First-principles data

Formula, Space group, Theory, Result
Cd₂SSe, P6₃mc, PBEsol, lowest optical phonon at the zone centre (negative if imaginary) 27.66 cm⁻¹
IrCu₇, P4/mmm, SevenNet-l3i5 (machine-learned potential), elastic constant C44 72.85 GPa